Fe on Ga's site near the interface of SiO2 on the polar faces of GaN, 3.2 Å into the GaN from interface 1, the Ga face, (0001), of GaN against SiO2 / HISS (remark: one site in one model; one charge is only metastable) / trap energy E$_T$ − E$_V$ for the +1/0 transition, with respect to the GaN valence band -0.16 eV